Computed values

surface of dried amorphous SiO2, with exposed Si atoms under strain and 1.4 free OH per square nanometre, surface O atom (bonded to H and Si; donating an H bond to O; 2.5 Å below the adsorbate-free surface's top heavy atom) beside reacted EtCOOH (split into C3H5O2 (on Si) and H (on O)), coverage 0.69 × 10¹⁴ cm⁻²; r2SCAN ΔSCF on r2SCAN+rVV10 geometries (remark: its lab check passed, but had no case like this; one small patch, and a learned potential made the glass; the surface is metastable, as it has a lower form; other products may be lower); binding energy E_b of the oxygen 1s level with respect to the vacuum level of the surface without adsorbates (calibrated to one measured line) 537.84 eV; O 1s BE shift from the substrate signal -0.33 eV; O 1s CLS in the initial-state approximation, relative to the substrate peak -0.47 eV; ΔBE_final(O 1s) vs. substrate peak 0.14 eV